DFT results

Task: estimate the r2SCAN+rVV10 result for the silicon (111) surface, fully chlorine-terminated with one Cl per top Si atom, after adsorbing 5.2 Cl per nm² (1.15 nm² slab cell) (remark: a rebuilt layer, which a real surface needn't reach).
Answer: Bader charge state (average net charge) of newly added Cl attached to 1 Si -0.76 e and mean length of the Cl-Si bonds formed by added Cl with Si coordination number 1 2.079 Å

Q: What does r2SCAN+rVV10 give for AlN(0001) having three Al–NH2 and one Al–NH3 per four top-layer Al atoms, with 1.0 Al–NH2 per nm² then converted to Al–F (1.00 nm² slab cell) (remark: the polar slab has an unscreened field)?
A: The Bader charge state (average net charge) of newly added F attached to 1 Al is -0.90 e and the mean length of the F-Al bonds formed by added F with Al coordination number 1 is 1.721 Å.

Q: What does r2SCAN+rVV10 give for hydroxylated m-HfO2(-111) (2.3 terminal and 2.3 bridging OH nm⁻²) after exchange of 1.5 OH nm⁻² for F (1.31 nm² slab cell)?
A: The Bader charge state (average net charge) of newly added F attached to 1 Hf is -0.76 e and the mean length of the F-Hf bonds formed by added F with Hf coordination number 1 is 1.971 Å.